[DFT (r2SCAN)] InGaZnO₄ (amorphous, low density, 5.53 g/cm³), In atom (bonded to 6 O; 3.62 Å from the defect) at an O vacancy holding two H (charge +2; as one H on metal and a hydroxyl; the missing O was bonded to 2 In and 2 Zn; nearest metals In at 1.9 Å, In at 2.1 Å, Zn at 2.4 Å, Zn at 3.1 Å and Ga at 3.6 Å) (remark: not checked against measurements; a learned potential made the glass; without the cell's charged background, about 0.2 eV higher per unit of positive charge; with the core hole its sign may differ): initial-state chemical shift of the In 1s binding energy from its mean in the defect-free film = 0.03 eV, initial-state In 1s core-level binding energy shift relative to the same atom in the defect-free structure = 0.27 eV
[transition-state theory on rev-vdW-DF2//r²SCAN+rVV10] hydroxylated (101) surface of α-cristobalite SiO₂, 4.9 OH nm⁻², all single silanols, reaction Ga-O-H* + HfCl4 → Ga-O-HfCl3* + HCl (next cycle's ligand exchange; following O-H* + GaMe3 → O-GaMe2* + CH4 and then O-GaMe2* + H2O → O-GaMe(OH)* + CH4 and then O-GaMe(OH)* + H2O → O-Ga(OH)2* + CH4; the grafted Ga is bonded to one O and one OH of the surface), surface supercell of 1.63 nm² (remark: r2SCAN+rVV10 missed its lab check on barriers; the products lie above the transition state): log10[k(100 °C)/s⁻¹], starting from the adsorbed state = 1.5, log10[k(200 °C)/s⁻¹], starting from the adsorbed state = 4.0, log10[k(300 °C)/s⁻¹], starting from the adsorbed state = 5.6, log10[k(400 °C)/s⁻¹], starting from the adsorbed state = 6.8